First-principles data

Zn3In in Cmcm by GGA-PBEsol -> density of states within about 0.2 eV of the Fermi level 0.297 states/eV per atom
orthorhombic lead chloride, (110)-oriented surface, 7.2 Å film by GGA-PBEsol -> surface energy 0.2 J/m²